At the DFT-LDA level, ordered Zn0.5Cd0.5S0.25Se0.75 (P-42_1m, #113) shows an average electron effective mass of 0.08 m₀.